## Cs8Sn7PoI8O48 [P3]
r2SCANh results
bandgap calculated with spin–orbit coupling (SOC): 3.20 eV
formation energy ΔEcp relative to the most competing phases: 53 meV atom⁻¹

## cubic ordered GaSb₀.₁₂₅As₀.₈₇₅ [#216]
hybrid DFT (HSE06) results
bandgap calculated with spin–orbit coupling (SOC): 0.71 eV
density: 5.28 g cm⁻³
formation energy ΔEcp relative to the most competing phases: 18 meV atom⁻¹

## monoclinic ordered Ca₂Ga₂AlO₇ [#5]
hybrid DFT (HSE06) results
bandgap calculated with spin–orbit coupling (SOC): 4.49 eV
formation energy ΔEcp relative to the most competing phases: 21 meV atom⁻¹

## monoclinic OsTe₁₆S₇O₅₆ [#6]
hybrid DFT (HSE06) results
bandgap calculated with spin–orbit coupling (SOC): 2.14 eV

## tetragonal Cu₄Mg₇InAl₄Se₁₆ [#81]
DFT (r2SCAN) results
bandgap calculated with spin–orbit coupling (SOC): 0.38 eV

## tetragonal Li₂Ag₈Be₅Ge₄SiS₂₀ [#82]
hybrid DFT (HSE06) results
bandgap calculated with spin–orbit coupling (SOC): 3.05 eV
density: 4.02 g cm⁻³
formation energy ΔEcp relative to the most competing phases: 0 meV atom⁻¹

## triclinic Cu₁₆Al₁₆SnTe₁₅S₁₆ [#1]
B3LYP results
bandgap calculated with spin–orbit coupling (SOC): 1.32 eV
density: 4.33 g cm⁻³
formation energy ΔEcp relative to the most competing phases: 71 meV atom⁻¹

## trigonal In₁₁Ga₁₂Sn₂P₂₃ [#156]
hybrid DFT (HSE06) results
bandgap calculated with spin–orbit coupling (SOC): 0.70 eV
density: 4.51 g cm⁻³
formation energy ΔEcp relative to the most competing phases: 68 meV atom⁻¹

## triclinic Li₃Pr₈CuTa₄O₂₄ [#2]
hybrid DFT (HSE06) results
remark: 4f levels left out
bandgap calculated with spin–orbit coupling (SOC): 2.56 eV

## Na7TlCl8 [P4/mmm]
hybrid DFT (HSE06) results
bandgap calculated with spin–orbit coupling (SOC): 3.76 eV

## trigonal Zn₁₅SnS₁₆ [#156]
r2SCANh results
bandgap calculated with spin–orbit coupling (SOC): 1.80 eV
density: 4.13 g cm⁻³
formation energy ΔEcp relative to the most competing phases: 58 meV atom⁻¹

## In8SbP7 [F-43m]
hybrid DFT (HSE06) results
bandgap calculated with spin–orbit coupling (SOC): 0.77 eV